Formula & Space group & System & Functional & Remark & ΔE$_f$ [eV/atom] & measured \\
\hline
Ni$_4$PtGeSi$_2$ & Pmm2 & 1 + 1 superlattice & PET-OMat-S (machine-learned potential) & - & -0.3 & - \\
Na$_2$BiSbS$_3$Te & Cm & 1 + 1 superlattice & DFT-PBE & - & -0.6 & - \\
WMoSe$_4$ & P$\bar{6}$m2 & - & DFT (LDA) & - & -0.7 & - \\
Sn$_2$SiGe & P2/m & 1 + 1 superlattice & DFT-PBE & - & 0.2 & - \\
Ti$_2$TaVMo$_2$ & Imm2 & 1 + 1 superlattice & DFT-PBE & doubtful: it includes the strain energy of another functional's geometry & 0.1 & - \\
Pb$_2$CSi & R3m & - & optB88-vdW & doubtful: it includes the strain energy of another functional's geometry & 1.1 & - \\
BiSbTe$_3$ & - & 2D slab & DFT (LDA) & doubtful: it includes the strain energy of another functional's geometry & -0.1 & - \\
stannite Cu$_2$MnSnSe$_4$ & I$\bar{4}$2m & - & RPBE & doubtful: it includes the strain energy of another functional's geometry & -0.3 & - \\
LaGaO$_3$ & Pm$\bar{3}$m & - & MACE-MPA-0 (machine-learned potential) & - & -2.8 & - \\
HfGeSi & F222 & - & WC & doubtful: it includes the strain energy of another functional's geometry & -0.5 & - \\
B2 LiMg & Pm$\bar{3}$m & - & DFT-PBE & - & -0.1 & - \\
Hf$_2$Zr$_2$CN$_3$ & C2/m & 2 + 2 superlattice & DFT-PBEsol & - & -1.8 & - \\
GaSc$_2$N$_3$ & P$\bar{3}$m1 & - & DFT-PBE & - & -1.3 & - \\
PdPtGeSi & Pmc2$_1$ & 1 + 1 superlattice & TPSS & - & -0.5 & - \\
HfZrCN & C2/m & 1 + 1 superlattice & r2SCAN+rVV10 & doubtful: it includes the strain energy of another functional's geometry & -1.6 & - \\
Ru2Pt2GeSi3 & Pm & - & DFT-PBE & - & -0.6 & - \\
GaNiZn$_2$Sb$_2$ & P$\bar{4}$m2 & 2 + 2 superlattice & MACE-MPA-0 (machine-learned potential) & - & 0.0 & - \\
Ag$_4$TiS$_4$ & I$\bar{4}$2m & - & DFT (LDA) & doubtful: it relaxed to a cell whose proportions differ from the given one's by over 8% & -0.6 & - \\
antiperovskite Ti$_3$InC & Pm$\bar{3}$m & - & DFT (LDA) & doubtful: it includes the strain energy of another functional's geometry & -0.7 & - \\
PbSnF$_2$I$_2$ & P4mm & - & rev-vdW-DF2 & - & -1.7 & - \\
Sr$_2$Ca$_2$As$_2$O & Cmm2 & 2 + 2 superlattice & MACE-MPA-0+D3(BJ) (machine-learned potential) & - & -1.8 & - \\
Na2Ag2TeSe & P4/nmm & 2 + 2 superlattice & SevenNet-0 (machine-learned potential) & - & -0.6 & - \\
BaSrTiRuO$_6$ & P4/mmm & 2 + 2 superlattice & DFT (LDA) & doubtful: it includes the strain energy of another functional's geometry & -3.0 & - \\
ScVSi$_2$ & Pmn2$_1$ & - & DFT-PBEsol & doubtful: it includes the strain energy of another functional's geometry & -0.7 & - \\
HfBiZn & P4/mmm & 1 + 1 superlattice & DFT-PBEsol & - & 0.0 & - \\
WSe$_2$ & - & 2D slab & PET-MAD-S 1.6 (machine-learned potential) & doubtful: it includes the strain energy of another functional's geometry & -0.6 & - \\
InN & - & - & DFT-PBE & doubtful: it includes the strain energy of another functional's geometry & 0.1 & formation enthalpy -4.8 kcal/mol, or -0.104 eV/atom (298 K) \\
PbSnSTe & R3m & - & PET-OMat-S (machine-learned potential) & - & -0.4 & - \\
W$_4$Se$_7$S & Cm & - & PBE+D3(BJ) & - & -0.6 & - \\
ordered SnTe0.25S0.25Se0.5 & P4/mmm, No. 123 & 3 + 3 superlattice & DFT-r2SCAN & doubtful: it includes the strain energy of another functional's geometry & -0.3 & - \\
Ag$_2$TaNbO$_6$ & R$\bar{3}$ & 1 + 1 superlattice & LAK & doubtful: it includes the strain energy of another functional's geometry & -2.2 & - \\
Ga$_3$Sb$_2$As & P$\bar{4}$m2 & - & PET-OMat-S (machine-learned potential) & - & -0.2 & - \\